| crystal | space group | case | theory | remark | result |
|---|---|---|---|---|---|
| BN | F-43m | B on N's site, net spin 0 μB at charge +4 and 1 μB at charge +3 | DD-r2SCAN | one charge is never the lowest (negative U); an unsure charge correction; such values missed their lab check | vertical emission energy for recombination of a conduction band electron with the defect in charge state +4 3.76 eV; vertical photoionisation energy for hole release from charge state +4 2.92 eV |
| silicon monovacancy near the interface of Si4O5N2 with the (001) face of silicon | - | depth 0.6 Å in Si (interface 2), 2 O + 2 Si coordination | HSE06 | one site in one model; a metastable level; a nearby site is lower; a lower state of another sort isn't counted; the defect moves or rebonds away from this site; includes a wider rearrangement of the stack; its rebonding leaves an atom further out short of a bond; this method missed its lab check | vertical charge transition level above the Si VBM (charge -1 → -2) 1.29 eV; reorganization energy in the final charge state, q = -1 → -2 0.30 eV; vertical charge transition level above the Si VBM (charge -2 → -1) 0.76 eV; reorganization energy in the final charge state, q = -2 → -1 0.23 eV; ΔQ (-1/-2) 2.8 amu^½ Å |